1. rhombohedral ordered In0.2Ga0.8P0.4Sb0.6 (R3m): MACE-MPA-0 (machine-learned potential) formation energy -0.19 eV/atom
2. rhombohedral ordered ZnTe0.75Se0.25 (R-3m): PBEsol+D3 (remark: doubtful: it includes the strain energy of another functional's geometry) formation energy -0.30 eV/atom
3. Hf2SiAsTe2 (P-4m2): rVV10 formation energy -0.63 eV/atom
4. In6GaN7 (I-4m2): DFT (PBEsol) formation energy -0.05 eV/atom
5. monoclinic VNbCa3O8 (Cm): DFT (PBEsol) formation energy -2.93 eV/atom
6. monoclinic Nb3PS6 (P2_1/m): DFT (PBEsol) formation energy -0.83 eV/atom
7. monoclinic ordered SnS1.5Te0.5 (C2/m): r2SCAN+D3(BJ) formation energy -0.46 eV/atom
8. monoclinic ordered GeSe0.625S0.375 (Cm): r2SCAN-L (remark: doubtful: it includes the strain energy of another functional's geometry) formation energy -0.21 eV/atom
9. cubic V2ZrO7 (Pa-3): vdW-DF-cx (remark: doubtful: it includes the strain energy of another functional's geometry) formation energy -2.83 eV/atom
10. rhombohedral Cu3CaSi3GeO12 (R-3): GAM formation energy -1.49 eV/atom
11. monoclinic NiCoTiZrGe2 (Pm): DFT (PBEsol) formation energy -0.75 eV/atom
12. triclinic V4O2HF7 (P1): vdW-DF2 (remark: doubtful: it includes the strain energy of another functional's geometry) formation energy -2.71 eV/atom